At the PBEsol level, As_Ga⁰ (site 2 of 4) in orthorhombic Ga₈PAs₇ (space group #42) (relative to the pure elements, supercell of 32 atoms) shows a defect formation enthalpy ΔH_f of 2.10 eV.

At the HSE06+D3(BJ) level, Hᵢ⁰ in monoclinic Sn₂Ge₂SSe₇ (space group #6) (relative to the pure elements, supercell of 24 atoms) (remark: doubtful: it includes the strain energy of another functional's geometry) shows a defect formation enthalpy ΔH_f of 0.15 eV.

At the r²SCAN level, V_Ba⁰ in orthorhombic barium calcium zinc telluride (BaCaZnTe₃) (space group #63) (relative to the pure elements, supercell of 36 atoms) shows a defect formation enthalpy ΔH_f of 6.08 eV.

At the LDA level, Ru_P⁰ in trigonal ruthenium phosphide (Ru₃P₂) (space group #164) (30-atom supercell, P-rich conditions) (remark: doubtful: it includes the strain energy of another functional's geometry) shows a defect formation enthalpy ΔH_f of 4.68 eV.

According to PBEsol, Al_Ge⁰ (site 5 of 5) in monoclinic zirconium aluminum germanide (Zr₄AlGe₇) (space group #5) (relative to the pure elements, supercell of 48 atoms) (remark: doubtful: it relaxed to a cell whose proportions differ from the given one's by over 8%) has a defect formation enthalpy ΔH_f of 0.34 eV.

According to LDA, a neutral Pd vacancy (12-fold site) in Pd3Ge (space group I4/mcm) (32-atom cell, Ge-rich) (remark: doubtful: it includes the strain energy of another functional's geometry) has a defect formation enthalpy ΔH_f of 1.15 eV.

At the r²SCAN level, V_O⁰ in rutile-type ZrO₂ (space group #136) (24-atom supercell, O-rich conditions) shows a defect formation enthalpy ΔH_f of 7.26 eV.

At the r²SCAN level, V_Cu⁰ (next to 2 Al, 4 Cu and 5 Pt) in triclinic Pt-Cu-Al compound Pt₄Cu₃Al₃ (space group #1) (relative to the pure elements, supercell of 30 atoms) shows a defect formation enthalpy ΔH_f of 1.23 eV.

At the r²SCAN level, V_Ta⁰ (site 1 of 2) in orthorhombic Ta-Mo compound Ta₃Mo (space group #71) (36-atom supercell, Ta-rich conditions) (remark: doubtful) shows a defect formation enthalpy ΔH_f of 4.51 eV.

According to r²SCAN, Nᵢ⁰ in tetragonal Ni-Cu-Al compound NiCuAl (space group #107) (relative to the pure elements, supercell of 27 atoms) has a defect formation enthalpy ΔH_f of 1.14 eV.

According to SevenNet-0 (machine-learned potential), V_Ir⁰ in tetragonal ZrTiFe₂Ir₂Al₂ (space group #115) (relative to the pure elements, supercell of 32 atoms) has a defect formation enthalpy ΔH_f of 2.04 eV.

According to HSE06, V_Lu⁰ in cubic rubidium lithium lutetium chloride (Rb₂LiLuCl₆) (space group #225) (relative to the pure elements, supercell of 40 atoms) (remark: doubtful: it includes the strain energy of another functional's geometry) has a defect formation enthalpy ΔH_f of 12.56 eV.

At the HSE06 level, V_W⁰ in a sheet of NbWS₂Te₂ (relative to the pure elements, supercell of 36 atoms) (remark: doubtful: it includes the strain energy of another functional's geometry) shows a defect formation enthalpy ΔH_f of 3.25 eV.

According to r²SCAN, V_Sb⁰ in tetragonal USbTe (space group #129) (relative to the pure elements, supercell of 24 atoms) (remark: doubtful: it includes the strain energy of another functional's geometry) has a defect formation enthalpy ΔH_f of 1.23 eV.

At the r2SCAN+rVV10 level, a neutral Zn vacancy (site 2 of 3) in Mg3Zn3S4Se2 (space group Cm) (36-atom cell, from the pure elements) shows a defect formation enthalpy ΔH_f of 4.13 eV.

According to HSE06, Zn_Ga⁰ in hexagonal Ba-Zn-Ga compound BaZnGa (space group #194) (relative to the pure elements, supercell of 24 atoms) (remark: doubtful: it includes the strain energy of another functional's geometry) has a defect formation enthalpy ΔH_f of 0.52 eV.